Task: estimate the r²SCAN result for a nanosheet of alpha-tin monoxide in P4/nmm, #129 (N = 4 layers).
Answer: conduction band minimum below the vacuum level 3.9 eV
As measured, SnO (P4/nmm) has an electron affinity of 3.8 eV (printed film about 4 nm thick, UPS).